Computed values

compound; space group; case; method; remark; result
D03 Mn₃Ge(110) surface; -; 8.0 Å film; DFT (PBE); doubtful; "electronic density of states near the Fermi level (within about 0.2 eV) 0.971 states/eV per atom; DOS spin polarization near EF 11.31 %; highest spin moment of any atom 2.238 μ_B"
AlHf; -; film with its surfaces parallel to the (112̄0) planes, about 8 Å thick; DFT (r2SCAN); doubtful; electronic density of states near the Fermi level (within about 0.2 eV) 0.555 states/eV per atom
AgCuIn4; I422; (100) surface, 10.3 Å film; DFT (PBE); -; electronic density of states near the Fermi level (within about 0.2 eV) 0.499 states/eV per atom
Ta2NbP3; Amm2; (010) surface, 4.9 Å film; DFT (r2SCAN); doubtful: the cell's symmetry or starting geometry may have kept it from a lower structure; electronic density of states near the Fermi level (within about 0.2 eV) 0.673 states/eV per atom
MoW₂Ge₂Si₄(100) surface; Fmm2; 4.6 Å film; rev-vdW-DF2; -; electronic density of states near the Fermi level (within about 0.2 eV) 0.615 states/eV per atom
MoTiN(110) surface; I4₁md; 7.4 Å film; DFT (PBEsol); -; electronic density of states near the Fermi level (within about 0.2 eV) 0.827 states/eV per atom
Ga₂NbSc; P4/mmm; -; PW91; -; "electronic density of states near the Fermi level (within about 0.2 eV) 0.672 states/eV per atom; Fermi velocity averaged over the Fermi surface 2.986 10⁵ m/s"
AlAu₂Mg(101̄0) surface; P6₃/mmc; 7.6 Å film; r2SCAN+D3(BJ)-ATM; doubtful; electronic density of states near the Fermi level (within about 0.2 eV) 0.356 states/eV per atom